dissociation of adsorbed Si2Cl6 into 2 adsorbed SiCl3 on the Si-terminated NiSi2(111) surface precovered with 15.6 Ni per nm² (1.15 nm² cell) was studied in optB88-vdW//rev-vdW-DF2 (remark: not checked against measurements), where its reaction energy at infinite separation of the adsorbed species equals -2.35 eV.

Substitutional vanadium on the Si site in 3C-SiC (3C polytype, charge 0, spin 1/2, about D2d symmetry, nucleus: C with 3 Si at 1.87 to 1.88 Å and 1 V at 1.96 Å, 1.96 Å from the atom with the most spin, mean of 4 alike) was studied in r2SCAN on HSE06 geometries (remark: in a test radical the isotropic part was over 25% off the all-electron value), where its ¹³C Fermi contact term a equals -16.4 MHz and its ¹³C anisotropic hyperfine parameter b (A∥ = a + 2b) equals 0.69 MHz.